With CHGNet 0.3.0 (machine-learned potential), we obtain for tetragonal Ti3MoRu3Co intermetallic (space group P4mm) (+3% biaxial strain in the (100) plane) a cell volume per atom of 14.5 A^3/atom.